With r2SCAN meta-GGA, we obtain for a neutral arsenic-on-magnesium antisite defect (As_Mg) in Mg2Ir5B2As (P4/mbm, no. 127) (calculated in a cell of 40 atoms) an avg. 1NN radial relaxation around the defect (+ outward, − inward) of 0.013 Å and a maximum host-atom displacement of 0.116 Å.

With HSE06 hybrid DFT, we obtain for ordered Ba2Zn0.5Hg0.5O3 (Cc, no. 9) an excess enthalpy over a mechanical mixture of C2/c Ba2ZnO3 and C2/c Ba2HgO3 of 9.468 meV atom⁻¹.